Computed values

Q: What does GGA-PBEsol give for KAsF<sub>6</sub> in R-3, #148 (under uniaxial strain of +3% in the [0001] direction)?
A: The static permittivity is 7.7.

Task: estimate the GGA-PBEsol result for Al<sub>2</sub>STe<sub>2</sub> in Imm2, #44.
Answer: static permittivity 9.9

Q: What does GGA-PBEsol give for CdPbTeO6 in P312 (remark: doubtful)?
A: The static permittivity is 14.1.

Task: estimate the r2SCAN+D3(BJ) result for Ba<sub>2</sub>GaNbO<sub>6</sub> in Fm-3m, #225.
Answer: static permittivity 30.5

Q: What does r²SCAN give for Cs<sub>2</sub>CdS<sub>2</sub> in Ibam, #72 ((010)-plane biaxial strain: +1.6%, cell clamped out of plane)?
A: The static permittivity is 9.4.

Q: What does r2SCAN+D3(BJ)-ATM give for Fr<sub>2</sub>LuAgBr<sub>6</sub> in Fm-3m, #225 (under uniaxial strain of +0.75% in the [110] direction)?
A: The static permittivity is 8.6.

Task: estimate the r²SCAN result for CsTiO<sub>6</sub>Cl in P312, #149 (+1.2% equibiaxial strain in (0001)).
Answer: static permittivity 12.7

Q: What does GGA-PBEsol give for Sr<sub>2</sub>ScO<sub>3</sub>Cl in P4/nmm, #129?
A: The static permittivity is 35.7.